Simulation summary

CdZnS2 (Pmm2), As substituting for S (next to 4 Cd), 1 in 12 / M06-SX (remark: doubtful) / net spin magnetization integrated over the cell 0.002 μB / maximum local spin moment 0.000 μB
La4MnOSe6 (P63mc), Hf substituting for La (site 1 of 2), 1 in 8 / PBEsol / net spin magnetization integrated over the cell 9.003 μB / maximum local spin moment 4.002 μB